Simulation summary

formula, space group, case, method, result
Pt₂Au₃, "R-3m, No. 166", ε_biax = +1% in the (0001) plane, hybrid DFT (HSE06), calculated band gap 0.00 eV
TaNb₂C₂, "Immm, No. 71", using the ZrNb₂C₂ cell parameters, DFT (PBEsol), bulk resistivity at room temperature 29.8 micro-ohm cm
kotulskite (PdTe), -, -1.2% [1-100] uniaxial strain, r²SCAN+rVV10, electronic density of states near the Fermi level (within about 0.2 eV) 0.507 states/eV per atom; mean Fermi velocity ⟨vF⟩ 5.809 10⁵ m/s; elastic strain energy 0.544 meV per atom; uniaxial stress σ (positive in tension) -0.683 GPa
Pt₃Au₆Zn₂Hg, "Cmm2, No. 35", -, BEEF-vdW, atomic volume 17.6 Å³ per atom